First-principles data

| Formula | Theory | Remark | Result |
|---|---|---|---|
| amorphous 37.9Bi2O3-62.1BaO (mol%) | r2SCAN with HSE06's shift | a learned potential made the glass | theoretical Tauc optical gap 3.04 eV; refractive index at a wavelength of 633 nm 2.139 |
| amorphous As40S50Se10 | r2SCAN with HSE06's shift | a learned potential made the glass; this method failed a lab check: Tauc gap, between like materials | theoretical Tauc optical gap 1.95 eV |
| amorphous 27.4In2O3-38.2GeO2-34.4ZnO (mol%) | r2SCAN with HSE06's shift | a learned potential made the glass | theoretical Tauc optical gap 2.43 eV; refractive index at a wavelength of 633 nm 2.000 |
| amorphous 44.9Al2O3-47.8SrO-7.2SiO2 (mol%) | r2SCAN with HSE06's shift | a learned potential made the glass | theoretical Tauc optical gap 5.40 eV; refractive index at a wavelength of 633 nm 1.679 |
| amorphous Ge27As15Se58 | r2SCAN with HSE06's shift | a learned potential made the glass; this method failed a lab check: Tauc gap, between like materials | theoretical Tauc optical gap 1.46 eV |
| amorphous 46Al2O3-32.1ZrO2-21.9TiO2 (mol%) | r2SCAN with HSE06's shift | a learned potential made the glass | theoretical Tauc optical gap 4.43 eV; refractive index at a wavelength of 633 nm 1.926 |
| amorphous Si54B38K8 oxide | r2SCAN with HSE06's shift | a learned potential made the glass | theoretical Tauc optical gap 7.63 eV; refractive index at a wavelength of 633 nm 1.459 |
| amorphous Hf0.67Si0.21Al0.12O1.293N0.431 | r2SCAN with HSE06's shift | a learned potential made the glass | theoretical Tauc optical gap 4.25 eV; refractive index at a wavelength of 633 nm 2.093 |
| amorphous 44.4TiO2-38.6HfO2-17La2O3 (mol%) | r2SCAN with HSE06's shift | a learned potential made the glass | theoretical Tauc optical gap 4.52 eV; refractive index at a wavelength of 633 nm 2.156 |
| amorphous Hf58Y30Al12 oxide | r2SCAN with HSE06's shift | a learned potential made the glass | theoretical Tauc optical gap 5.60 eV; refractive index at a wavelength of 633 nm 1.997 |
| amorphous B66Zn19Ba15 oxide | r2SCAN with HSE06's shift | a learned potential made the glass | theoretical Tauc optical gap 5.70 eV; refractive index at a wavelength of 633 nm 1.647 |
| amorphous Hf31Al30Ti21Y18 oxide | r2SCAN with HSE06's shift | a learned potential made the glass | theoretical Tauc optical gap 4.30 eV; refractive index at a wavelength of 633 nm 2.038 |